- zinc-blende ZnSe (F-43m), +3.6% shear deformation between [110] and [001]: DD-r2SCANH computed band gap 2.48 eV; vs experimental value: unstrained ZnSe (sphalerite, F-43m): band gap 2.58 eV (at Γ)
- Ba2SnTe3 (C2/c), +1.5% biaxial strain in the (001) plane: AM05 computed band gap 1.87 eV
- 1T-hafnium ditelluride (P-3m1), +1.5% shear deformation between [1-100] and [11-20]: rev-vdW-DF2 computed band gap 0.00 eV
- KAgC2N2 (R-3m): DFT-r2SCAN computed band gap 3.62 eV